Simulation summary

Formula; System; Theory; Length of the newly formed N–H bond in the product [Å]
β-Si3N4(0001) with 6.0 NH2 and 6.0 NH per nm²; "etch step (*N)SiF3 + HCl(g) + NH3(g) → *NH + NH3(g) + SiClF3(g) (HCl breaking the last Si-N back bond, with NH3 as the proton's relay; once the site has reacted with 2 HF), 1.50 nm² cell"; r2SCAN+rVV10; 1.01